ZnPd5As (P4/mmm, no. 123) | r2SCAN | density 10.38 g/cm³ | mean distance to the nearest neighbour 2.566 Å | lattice constant a 3.964 Å | lattice constant c 6.849 Å | mean distance from the Zn site to its 12 nearest neighbours 2.772 Å
AgAl2AsTe2 (I-4m2, no. 119) | r2SCAN | density 4.883 g/cm³ | mean distance to the nearest neighbour 2.588 Å | lattice constant a 4.192 Å | lattice constant c 19.05 Å | mean distance from the Al site to its 4 nearest neighbours 2.564 Å
Mg2CuZnO4 (Pmm2) | rVV10 | density 4.429 g/cm³ | mean distance to the nearest neighbour 1.970 Å | lattice constant a 4.155 Å | lattice constant b 6.719 Å | lattice constant c 3.243 Å | mean distance from the Cu site to its 4 nearest neighbours 2.008 Å
CrCo2 (Fmmm, no. 69) | r2SCAN | density 9.073 g/cm³ | mean distance to the nearest neighbour 2.437 Å | lattice constant a 3.473 Å | lattice constant b 3.478 Å | lattice constant c 10.30 Å | mean distance from the Co site to its 12 nearest neighbours 2.449 Å
TiV3C4 (Pm-3m, no. 221) | r2SCAN | density 5.606 g/cm³ | mean distance to the nearest neighbour 2.096 Å | lattice constant a 4.192 Å | mean distance from Ti to its 6 nearest neighbours 2.096 Å | mean distance from V to its 6 nearest neighbours 2.096 Å
Sr2LaNbO6 (R-3, no. 148) | r2SCAN | density 5.479 g/cm³ | mean distance to the nearest neighbour 2.140 Å | lattice constant a 6.069 Å | lattice constant c 14.34 Å | mean distance from the Sr site to its 9 nearest neighbours 2.843 Å
Ti2SiGe3 (P3m1, no. 156) | r2SCAN | density 3.989 g/cm³ | mean distance to the nearest neighbour 2.473 Å | lattice constant a 3.981 Å | lattice constant c 10.37 Å | mean distance from the Ti site to its 4 nearest neighbours 2.519 Å
Cu3GaS4 (I-42m, no. 121) | r2SCAN | density 4.495 g/cm³ | mean distance to the nearest neighbour 2.264 Å | lattice constant a 5.217 Å | lattice constant c 10.55 Å | mean distance from the Ga site to its 4 nearest neighbours 2.289 Å